| crystal | space group | system | method | remark | electron affinity [eV] | expt. |
|---|---|---|---|---|---|---|
| MgGeAs2 | Pna21 | (010) surface, 4.2 Å film | PBE+D3(BJ) | - | 4.04 | - |
| HfWO4 (hafnium tungsten oxide) | #4 | (100) face, 9.8-Å-thick slab | PBEsol | - | 4.27 | - |
| PtSSe | - | ultrathin sheet | PBE | doubtful | 4.12 | - |
| beta-GaSe | P63/mmc | sheet, 2 layers | revPBE+D3 | - | 3.59 | GaSe (phase not stated): electron affinity 3.35 eV |
| GeSiO4 | I41md | (110) surface, 6.5 Å film | HSE06 | - | 4.90 | - |
| AlInPSb (11-20) surface | #156 | 4.3-Å-thick slab | PBE | - | 3.73 | - |
| PbSnO2 (lead tin oxide) | #99 | ultrathin sheet, 3L | r2SCAN | doubtful | 1.53 | - |
| monoclinic KO3Cl (010) surface | #11 | 8.4-Å-thick slab | LDA | - | 2.09 | - |
| YScInN3 (yttrium scandium indium nitride) | - | film with its surfaces parallel to the (010) planes, ≈7-Å-thick layer, indices in the ordered crystal's lattice basis | SCAN | - | 2.48 | - |
| MgCd2S3 | Imm2 | (010) surface, 18.4 Å film | PBE | - | 4.41 | - |
| Cs2SnBr2I4 | I4/mmm | (101) surface, 20.5 Å film | revPBE | - | 4.97 | - |
| CdZnTe2 | P3m1 | (11-20) surface, 11.3 Å film | WC | - | 3.75 | - |